When PdAuIn2 in P4/mmm (at 10 GPa) is calculated with SevenNet-l3i5 (machine-learned potential) (remark: doubtful: it relaxed to a cell whose proportions differ from the given one's by over 8%), the lowest optical phonon at the zone centre (negative if imaginary) is 55.45 cm⁻¹.
We ran r2SCAN meta-GGA on VCrB in Ima2 and found that its density of states within about 0.4 eV of the Fermi level is 0.608 states/eV per atom and its highest zone-centre vibration of the computed cell is 666.4 cm⁻¹.
When Tl₂H₂IBr₃ in Fmm2 is calculated with r2SCAN meta-GGA, the volume is 29.8 Å³/atom.
When TiAuZnIn in F-43m is calculated with PET-OMAD-S (machine-learned potential), the volume is 17.0 Å³/atom.
We ran r2SCAN meta-GGA on the potassium cadmium tin sulfide K₂CdSnS₄ in I4̄2m (at p = 6 GPa) and found that its lattice constant a is 7.340 Å, its lattice constant c is 6.539 Å, its density is 4.125 g/cm³, its mean distance to the nearest neighbour is 2.591 Å, its shortest distance from Sn to its first shell of neighbours is 2.397 Å and its longest distance from Sn to its first shell of neighbours is 2.397 Å. Experimentally, K2CdSnS4 (monoclinic) at ambient pressure has a density of 3.209 g/cm³ (X-ray density).
We ran r2SCAN meta-GGA on ordered Sn₀.₂₅Si₀.₇₅ in Pmn2₁ and found that its density is 3.602 g/cm³, its mean distance to the nearest neighbour is 2.406 Å, its lattice constant a is 4.038 Å, its lattice constant b is 8.101 Å, its lattice constant c is 5.719 Å and its mean distance from the Sn site to its 4 nearest neighbours is 2.579 Å.
We ran HSEsol on TiV₃CN₃ in Pm3̄m (remark: without LO-TO splitting) and found that its highest zone-center phonon is 638 cm-1.
When the silver rhodium sulfide AgRhS₂ in R3m is calculated with DFT (PBEsol), the volume is 17.6 Å³/atom.
We ran HSE06 hybrid DFT on the Ti-W-Cu compound TiWCu in I4mm and found that its lowest optical phonon at the zone centre (negative if imaginary) is 174.2 cm⁻¹.
We ran WC on RbC₂N₂Br in C2/m and found that its computed band gap is 5.37 eV.
When the Ca-Ir-Pd compound CaIrPd in Imma is calculated with r2SCAN meta-GGA, the electron-phonon coupling constant λ is 0.309 and the electrons' mean free path at 300 K is 9.716 nm.
When magnesium germanium nitride (MgGeN₂) in I4̄2d is calculated with PET-OMat-S (machine-learned potential), the lowest optical phonon at the zone centre (negative if imaginary) is 245.3 cm⁻¹, the mean lattice thermal conductivity at 300 K is 51.80 W/(m K), the lattice thermal conductivity across the c axis at 300 K is 51.95 W/(m K), the lattice thermal conductivity along the c axis at 300 K is 51.50 W/(m K) and the mean lattice thermal conductivity at 300 K with a single isotope of each element is 57.10 W/(m K).
When the beryllium osmium germanide BeOsGe in I4mm is calculated with N12, the formation energy is -0.31 eV/atom.
We ran PET-OMat-S (machine-learned potential) on the lanthanum platinum sulfide La₂PtS in R3̄m and found that its lowest optical phonon at the zone centre (negative if imaginary) is 61.41 cm⁻¹.
When ordered Mg₀.₄Zn₀.₆O in R3̄m is calculated with DFT (PBEsol), the formation energy is -1.96 eV/atom.
We ran PET-OMAD-S (machine-learned potential) on the Sr-In compound Sr₃In₄ in Immm and found that its lowest optical phonon at the zone centre (negative if imaginary) is 42.76 cm⁻¹.
We ran MACE-MPA-0+D3(BJ) (machine-learned potential) on the lanthanum iridium oxide La₆IrO₁₂ in R3̄ and found that its shear modulus (Hill average) is 46.55 GPa, its Young's modulus (Hill average) is 123.5 GPa, its elastic constant C11 is 182.8 GPa, its elastic constant C12 is 96.15 GPa, its elastic constant C13 is 81.23 GPa and its elastic constant C33 is 183.1 GPa.
When the Sc-Co-Pt compound Sc₂Co₃Pt in R3̄m is calculated with DFT (PBEsol), the computed band gap is 0.00 eV.
We ran r2SCAN meta-GGA on Ta2CN in Cmc21 and found that its density of states within about 0.2 eV of the Fermi level is 0.506 states/eV per atom.
We ran HSE06+BSE on ScAlCO in P6₃mc and found that its refractive index at 589 nm with excitons is 3.018.
We ran DFT (PBEsol) on the Mo-W compound MoW₅ in C2/m and found that its volume is 15.6 Å³/atom.
We ran r²SCAN+rVV10 on K₄Pd₂S₃O₃ in Cm and found that its formation energy is -0.85 eV/atom.
When ordered Mg₀.₇₅Zn₀.₂₅O in C2/m ((100) plane strained biaxially by +0.75%) is calculated with OFR2, the computed smallest direct gap is 3.766 eV.
We ran DFT (PBEsol) on ordered LuIn₁.₅Ga₁.₅N₄ in P3m1 (using the Sc₂In₃Ga₃N₈ cell parameters) and found that its lowest optical phonon at the zone centre (negative if imaginary) is 30.16 cm⁻¹.
We ran SevenNet-0 (machine-learned potential) on Ag₂SO₂ in Fdd2 and found that its formation energy is 0.18 eV/atom.
When ZnCd₂C₃N₆ in C2/m (at p = 16 GPa) is calculated with PET-MAD-S 1.6 (machine-learned potential) (remark: without LO-TO splitting), the highest zone-center phonon is 2158 cm-1.
When the barium gold silicide BaAu₂Si₂ in I4/mmm is calculated with r2SCAN meta-GGA, the lowest optical phonon at the zone centre (negative if imaginary) is 45.07 cm⁻¹.
When MoIr5 in P2/m is calculated with r2SCAN meta-GGA, the volume is 14.4 Å³/atom.
We ran DFT-LDA on ordered Cd₀.₇₅Zn₀.₂₅S₀.₂₅Te₀.₇₅ in P3m1 and found that its hole mass (harmonic mean over directions) is 0.151 m_e.
We ran AM05 on the ruthenium tantalum oxide RuTaO₄ in I4₁md and found that its computed band gap is 0.00 eV.
We ran PET-OMat-S (machine-learned potential) on Cu₂CdSnSeSTe₂ in Cm and found that its volume is 27.1 Å³/atom.
We ran r2SCAN meta-GGA on Y₂CuZnSb₂O₂ in P4̄m2 and found that its formation energy is -1.87 eV/atom.